According to ωB97X-D3(BJ), gaseous TaCl4(OH)⁺ (doublet, cation of: tetrachloro(hydroxo)tantalum) has a largest Cl-Ta-O angle of 154 degrees.